We ran DFT (r2SCAN) on the Shockley partial with its Burgers vector at 30° to the dislocation line in ZnSe (zinc monoselenide) (F-43m) (Burgers vector 1/6⟨112⟩, line along ⟨110⟩, glide plane (111), core structure: glide set, unreconstructed, dipole array with cores 19 Å apart) (remark: this method missed its lab check) and found that its ΔE_core per unit dislocation length, referenced to the structure most stable in r2SCAN, averaged over the Se-core and Zn-core dislocations is 0.002 eV/Å. When the perfect dislocation of pure screw character in GaAs (gallium monoarsenide) (F-43m) (Burgers vector 1/2⟨110⟩, line along ⟨110⟩, core structure: shuffle set, in the middle of a six-membered ring, dipole array with cores 20 Å apart) is calculated with DFT (r2SCAN) (remark: this method missed its lab check), the relative core energy ΔE_core (vs the r2SCAN ground-state core) is 0.039 eV/Å. We ran LAK on r2SCAN geometries on the perfect dislocation of pure screw character in InAs (indium monoarsenide) (F-43m) (Burgers vector 1/2⟨110⟩, line along ⟨110⟩, core structure: glide set, reconstructed with a double period, dipole array with cores 21 Å apart) (remark: the same calculation in r2SCAN missed its lab check; the lowest core is split in two, so its energy depends on the cell) and found that its relative core energy ΔE_core (vs the r2SCAN ground-state core) is 0.009 eV/Å. When the 90° Shockley partial in CdTe (F-43m) (Burgers vector 1/6⟨112⟩, line along ⟨110⟩, glide plane (111), core structure: glide set, unreconstructed, dipole array with cores 22 Å apart) is calculated with DFT (r2SCAN) (remark: this method missed its lab check; the cell has little or no gap, so it may not be converged; the structures' cores lie at unlike spacings), the ΔE_core per unit dislocation length, referenced to the structure most stable in r2SCAN, averaged over the Cd-core and Te-core dislocations is 0.004 eV/Å.